Simulation summary

## PbMn2O6 (space group P-31m), (11-20) surface, 9.8 Å film
GGA-PBEsol results
remark: not the ground state
average nearest-neighbour interatomic distance: 1.821 angstrom
vertical distance between the film's topmost and bottommost nuclei: 9.678 angstrom
shortest interatomic distance: 1.592 angstrom